Simulation summary

Within PBE+D3(BJ), the point defect S_i⁰ in demicheleite-(Cl) (bismuth sulfide chloride) (relative to the pure elements, supercell of 24 atoms) is found to have a formation energy of 1.44 eV. Within DFT-PBE, a neutral N vacancy (next to 4 W) in TaWN2 [P3m1] (under +0.8% of biaxial strain in the (0001) plane, 32-atom cell, from the pure elements) is found to have a formation energy of 0.45 eV.